Calculated properties

According to HSEsol, Mn2CaBaO5 [P4/mmm] (remark: not the ground state) has a largest on-site spin moment of 3.452 μ_B.